Computed values

According to PBEsol, a 2D sheet of MoO3 (molybdic oxide) (in-plane strain: +1.5%, biaxial) has an orientationally averaged effective hole mass (harmonic average) of 1.225 m0, a strain energy of 3.503 meV/atom and a mean in-plane stress (σ_xx + σ_yy)/2 (negative in compression) of 2.352 N/m.

At the LAK level, tetragonal ordered SrTi0.5Hf0.5O3 (I4/m) (remark: doubtful) shows an orientationally averaged effective hole mass (harmonic average) of 1.944 m0.

According to PBEsol, trigonal ordered Cd0.75Zn0.25Se (P3m1) (under biaxial strain of -0.75% in the (0001) plane) has an orientationally averaged effective hole mass (harmonic average) of 0.172 m0, a strain energy of 0.991 meV/atom and a ⟨σ_∥⟩ (tension positive) of -0.667 GPa.

According to PBEsol, monoclinic CrKAs2S7 (C2) (under biaxial strain of +1.6% in the (001) plane) (remark: doubtful) has an orientationally averaged effective hole mass (harmonic average) of 2.937 m0.

At the r²SCAN+rVV10+SOC level, rhombohedral TlAsF6 (thallium(I) hexafluoroarsenate) (R-3) shows an orientationally averaged effective hole mass (harmonic average) of 3.784 m0.

According to GLLB-SC, cubic Zr3SiO8 (P-43m) (+3.6% [110] uniaxial strain, lateral dimensions fixed) (remark: doubtful) has an orientationally averaged effective hole mass (harmonic average) of 4.477 m0.

At the PBE+D3(BJ) level, orthorhombic AlB5N6 (Amm2) (remark: doubtful) shows an orientationally averaged effective hole mass (harmonic average) of 1.125 m0.

According to GFN1-xTB (tight binding), orthorhombic B3PAs2 (Imm2) has an orientationally averaged effective hole mass (harmonic average) of 0.212 m0.

According to optB88-vdW, cubic PtHfSi (F-43m) has an orientationally averaged effective hole mass (harmonic average) of 0.413 m0, a VRH shear modulus G of 62.85 GPa, a Young's modulus E in the Hill approximation of 167.0 GPa, a single-crystal elastic constant C11 of 223.2 GPa and a single-crystal elastic constant C12 of 131.4 GPa.

At the PBE level, monoclinic CuLaS2 (P2_1/c) (uniaxial strain ∥ [010]: +2%) shows an orientationally averaged effective hole mass (harmonic average) of 0.508 m0, a strain energy of 2.676 meV/atom and an axial stress under uniaxial loading (tensile positive) of 2.026 GPa.

According to AM05, ZrSi2O6 (C222) (remark: doubtful) has an orientationally averaged effective hole mass (harmonic average) of 2.012 m0.

At the PBE level, NaCuH2S2 (Pccm) (+1% biaxial strain in the (010) plane, other dimensions held) (remark: doubtful) shows an orientationally averaged effective hole mass (harmonic average) of 1.607 m0.

According to r2SCAN, monoclinic InSc2BN4 (P2/m) has an orientationally averaged effective hole mass (harmonic average) of 0.680 m0.

At the PBE level, InGaP2 (P3m1) (+4.5% biaxial strain in the (0001) plane, other dimensions held) (remark: doubtful: the gap is so narrow that the bands may be inverted) shows an orientationally averaged effective hole mass (harmonic average) of 0.080 m0.

At the GFN1-xTB (tight binding) level, monoclinic GaB4P5 (Cm) (sheared by +1.2% between the [001] and [010] axes) shows an orientationally averaged effective hole mass (harmonic average) of 0.247 m0, a strain energy of 0.497 meV/atom and a tangential stress of 0.958 GPa.

According to LDA, orthorhombic Ti2LaKO6 (Amm2) has an orientationally averaged effective hole mass (harmonic average) of 1.208 m0.

According to PBE, orthorhombic Al3PAs2 (Imm2) has an orientationally averaged effective hole mass (harmonic average) of 0.268 m0, a VRH shear modulus G of 42.15 GPa, a Young's modulus E in the Hill approximation of 105.9 GPa, a Poisson's ratio (Hill) of 0.256 and a Vickers hardness (empirical model) of 6.365 GPa.

At the PBE+D3(BJ) level, rhombohedral lanthanum aluminum oxide (R-3c) (under biaxial strain of +1% in the (11-20) plane) shows an orientationally averaged effective hole mass (harmonic average) of 1.405 m0.

At the r2SCAN level, Rb2SbNbO6 (Fm-3m) (remark: doubtful) shows an orientationally averaged effective hole mass (harmonic average) of 1.346 m0.

According to PBE+D4, Ga2Al2PAs3 (Cm) has an orientationally averaged effective hole mass (harmonic average) of 0.184 m0.

At the LDA level, rhombohedral SnZrPb2O6 (R3m) (under 5 GPa) shows an orientationally averaged effective hole mass (harmonic average) of 0.713 m0.

According to PBEsol, monoclinic ordered Mg0.5Zn0.5GeO3 (C2/c) (lattice parameters set to MgZnSi2O6 values) (remark: doubtful) has an orientationally averaged effective hole mass (harmonic average) of 3.325 m0.

At the r2SCAN level, rhombohedral AgAsO3 (R3m) (remark: doubtful) shows an orientationally averaged effective hole mass (harmonic average) of 2.714 m0.

According to PBEsol, rhombohedral ordered Ga0.25Al0.75P0.75As0.25 (R3m) (uniaxial strain ∥ [0001]: +2%) has an orientationally averaged effective hole mass (harmonic average) of 0.292 m0, a strain energy of 3.662 meV/atom and an axial stress under uniaxial loading (tensile positive) of 2.852 GPa.